First-principles data

Crystal	Symmetry	Method	Remark	Result
Na$_{4}$GaGe	P4/nmm	r2SCAN	-	net magnetic moment 0.0 μB per atom
Sc$_{2}$Zr$_{4}$NbIr$_{3}$	P4/mbm	r2SCAN	-	formation energy -0.6 eV per atom
SrAl$_{2}$S$_{4}$	I422	r2SCAN+rVV10	-	density 2.76 g/cm³; energy above competing phases 28 meV/atom; cohesive energy 4.78 eV/atom
Pr$_{2}$Os$_{3}$Rh$_{3}$B$_{4}$	P6/mmm	r2SCAN+rVV10	4f moments left out	net magnetic moment 0.0 μB per atom